Simulation summary

Al3As4In5N4 (R3m), on the lattice of Ga5Al3N4As4
functional: DFT (PBEsol)
near-Fermi-level density of states (DOS, window half-width ≈ 0.4 eV): 0.113 states/eV per atom

PtCu15 (P-6m2)
functional: optB88-vdW
near-Fermi-level density of states (DOS, window half-width ≈ 0.4 eV): 0.335 states/eV per atom